DFT-r2SCAN run on ScRu3Au (Pbcm) finished: calculated band gap E_g = 0.00 eV
r2SCAN+rVV10 run on Au2MoO4(CO2) (I4/mcm) finished: volume = 15.4 Å^3/atom
DFT-r2SCAN run on LaCu5Si (C2/m), spin-restricted finished: formation energy = -0.22 eV per atom
DFT-r2SCAN run on Mg5B4 (Immm) finished: mass per unit volume = 2.25 g/cm^3, decomposition energy (negative if stable) = 102 meV atom⁻¹, cohesion energy = 3.72 eV per atom, D(E_F) = 0.19 per eV per atom
DFT-HSE06 run on ZnGe4(NH3)2S9 (I2_12_12_1) finished: volume = 46.5 Å^3/atom
DFT-r2SCAN run on Sr2Lu2O5 (Cmcm) finished: volume = 14.8 Å^3/atom
r2SCAN+rVV10 run on TlHg3O2F3 (P6_3mc) finished: mass per unit volume = 10.14 g/cm^3, cohesion energy = 2.55 eV per atom
DFT-r2SCAN run on V2NiCu (Cmme) finished: formation energy = -0.10 eV per atom
r2SCAN+rVV10 run on Co2IrBi (C2/m) finished: volume = 17.4 Å^3/atom
DFT-r2SCAN run on InZrTaN4 (P4122) finished: lowest optical phonon frequency ω_opt(Γ) = -50 cm⁻¹, highest zone-centre vibrational wavenumber excluding the longitudinal-optical (LO) shift = 763 cm⁻¹
DFT-r2SCAN run on Fe3Si4B (I4/mcm) finished: shear modulus = 44 GPa, modulus of elasticity = 122 GPa
DFT-r2SCAN run on MnMoO4 (Pnma) finished: bulk modulus K = 52 GPa
DFT-r2SCAN run on ZrFeRu2B4 (P-6m2) finished: shear modulus = 88 GPa, modulus of elasticity = 232 GPa
diffusion Monte Carlo on cohesion (with LDA's fixed nodes) run on KCN (Pmmn) finished: atomisation energy per atom calculated with diffusion QMC = 4.85 eV per atom
DFT-r2SCAN run on Mn2CoSi3 (P3) (remark: the magnetic order is undecided) finished: total magnetic moment per atom = 0.68 μB/atom
r2SCAN+U run on CuCd4O5 (I4/m) finished: shear modulus = 47 GPa, modulus of elasticity = 129 GPa
DFT-PBEsol run on TiTaNb3Te2Se6 (P6_3/mmc), (0001) surface finished: surface formation energy = 0.69 J/m²
DFT-r2SCAN run on BaTiP2 (P4/nmm) finished: mass per unit volume = 4.00 g/cm^3, decomposition energy (negative if stable) = 23 meV atom⁻¹, cohesion energy = 4.63 eV per atom, D(E_F) = 0.07 per eV per atom
DFT-HSE06 run on ordered ZnSe0.5S0.5 (Pna2_1) finished: calculated band gap E_g = 2.83 eV
r2SCANh run on Cs2MnInCrAsF6 (P2_1) finished: maximum magnetic moment on an individual atom = 4.20 Bohr magnetons, volume magnetization μ_0M = 0.00 T
r2SCAN+rVV10 run on MnRh3Sb4 (P2/m) finished: E(lowest non-FM order) − E(FM) = -30 meV per magnetic atom
DFT-r2SCAN run on Nb5Ru4B (Cmcm) finished: calculated band gap E_g = 0.00 eV
r2SCAN+rVV10 run on K4Cu2(O2)(OH)6·10H2O (P-1) finished: volume = 10.0 Å^3/atom
r2SCAN+rVV10 run on ScIn3S6 (Pmm2) finished: formation energy = -1.12 eV per atom
r2SCAN+rVV10 run on Li4BaTe3 (P4/mmm) finished: volume = 26.1 Å^3/atom
r2SCAN+rVV10 run on MgRu3Sb3 (P-6m2) finished: formation energy = 0.08 eV per atom
DFT-r2SCAN run on Al2ZrO5 (Pmmn) finished: formation energy = -3.36 eV per atom
DFT-r2SCAN run on FeCoSi4 (P4/mmm), no spin finished: shear modulus = 57.3 GPa, modulus of elasticity = 156 GPa
DFT-r2SCAN run on Th11Os8Ta2B2O20 (P4/mmm) finished: total magnetic moment per atom = 0.00 μB/atom
DFT-HSE06 run on SrHI (P4/nmm) finished: calculated band gap E_g = 4.32 eV
DFT-r2SCAN run on Ca2InSn2 (P4/mnc) finished: volume = 28.8 Å^3/atom
AFQMC on cohesion (against r2SCAN) run on alpha-quartz GeO2 finished: ΔE_coh (AFQMC − DFT) = 0.04 eV per atom